According to PBEsol, Fe5Si (C2/m) has a density of states within about 0.4 eV of the Fermi level of 0.881 states/eV per atom, a spin polarisation near the Fermi level of 4.93 % and a largest spin moment on one atom of 2.370 μB.